DFT results

gaseous CoFCl, name: chlorofluorocobalt / ωB97M-V//ωB97X-D3(BJ) / energy of the relaxed cation relative to the cation at the neutral geometry -0.20 eV / energy change of the anion on relaxation from the neutral geometry -0.05 eV
[Zr(O<sub>2</sub>)<sub>2</sub>(H<sub>2</sub>O)<sub>4</sub>] species in an aqueous medium, distorted dodecahedral, singlet, ligand bound by 4 O; ligand, in any protonation state: peroxide / B3LYP-D4/C-PCM with no outer waters / shortest Zr–O_lig distance 2.053 Å / longest bond length from Zr to the ligand's O 2.061 Å / shortest Zr–O(aqua) bond length 2.331 Å / longest Zr–O(aqua) distance 2.357 Å
CH<sub>2</sub>C(CH<sub>2</sub>)NCHC* → CH<sub>2</sub>C(CH<sub>2</sub>)N* + CHC* on Si-terminated NiSi<sub>2</sub>(111) / optB88-vdW//rev-vdW-DF2 (remark: the same calculation in rev-vdW-DF2 missed its lab check) / activation energy (E<sub>a</sub>) relative to the adsorbed reactant state 1.36 eV
a-HfO<sub>2</sub> (6.7 OH/nm²), dichlorobis(cyclopentadienyl)hafnium adsorbed on a full inhibitor layer of (dimethylamino)trimethylsilane (bound by SiMe3(NMe2) + H* → SiC3H9* + C2H7N; 2.5 per nm²), less one molecule per cell,, 1.19 nm² cell, gas at 10 Pa / transition-state theory on optB88-vdW//r²SCAN+rVV10 (remark: not checked against measurements; one patch of a glass that a learned potential made; with estimated vibrations) / log10 θ<sub>eq</sub> of the intact molecule at 250 °C, neglecting reactions -2.1
bare α-Al2O3(0001), etch step *AlCl + HCl(g) → *AlCl-Cl + H (on 1 O) (HCl splitting its H-Cl bond; once the site has reacted with 1 HCl), 1.37 nm² cell / r²SCAN+rVV10 / Al-Cl separation at the saddle point (bond formed in the reaction) 3.08 Å / interatomic Cl-H distance in the activated complex (bond cleaved by the reaction) 1.40 Å / minimum possible magnitude of the TS imaginary frequency 78 1/cm
clean (110) surface of molybdenum, reaction MoOCl4 → MoCl4* + O* at a full inhibitor layer of aniline (bound by aniline → C6H6N* + ½ H2; 2.6 per nm²), 1.54 nm² cell / optB88-vdW//r²SCAN+rVV10 (remark: not checked against measurements; from a constrained structure, not a true saddle; the adsorbed precursor is ionized, so this holds only at about one per cell) / barrier height measured from the adsorbed state 1.69 eV
isolated W adatom on a monolayer of Pt grown pseudomorphically on W(110) / r²SCAN+rVV10 (remark: the added element's arrangement is assumed) / shortest adatom–Pt bond length at the global-minimum site 2.40 Å / Δz from the clean surface's topmost atom, at the most stable binding site 1.55 Å / Bader charge in the ground-state adsorption site 0.88 e / unsigned Hirshfeld spin moment of the adatom in its ground-state adsorption site 1.00 Bohr magnetons
O atom adsorbed on an otherwise clean β-Mo<sub>2</sub>N(001) slab, coverage 0.69 per nm² / r²SCAN+rVV10 (remark: the surface is metastable, as it has a lower form) / adsorbate net charge from Bader analysis -1.11 e / Δφ upon adsorption 0.07 eV / absolute Hirshfeld spin moment of the adsorbate 0.00 Bohr magnetons